Simulation summary

When a C atom (in C4F5; bonded to 2 C, and to O of the surface) of reacted hexafluorobutadiene (split into C4F5 (on Hf and O) and F (on Hf)) on fluorinated (001)-oriented m-HfO2 slab with 7.6 bridge-bonded F atoms per nm² (at a coverage of 0.95/nm²) is calculated with PBEsol ΔSCF on r2SCAN+rVV10 geometries (remark: its lab check passed, but had no case like this; one of several forms of this termination; the surface is metastable, as it has a lower form; other products may be lower), the core-level C 1s binding energy (from the vacuum level of the adsorbate-free surface, calibrated to one measured line) is 292.67 eV.
When a C atom (in C5H14OSbSiTe; bonded to 2 H, O and C) of the adsorbed product of the step O-Sb(OEt)2* + Te(SiMe3)2 → O-Sb(OEt)(Te(SiMe3))* + SiMe3(OEt) (earlier: Sb(OEt)3 binds at O-H and loses OEt as EtOH) on α-cristobalite SiO2(101) slab with single (Q3) silanols at a coverage of 4.9 nm⁻² (at a coverage of 0.61/nm²) is calculated with r2SCAN ΔSCF on r2SCAN+rVV10 geometries (remark: its lab check passed, but had no case like this; the product may have lower forms; less sure, as electrons probably drifted into a level that the hole pulls down), the core-level C 1s binding energy (from the vacuum level of the adsorbate-free surface, calibrated to one measured line) is 291.92 eV.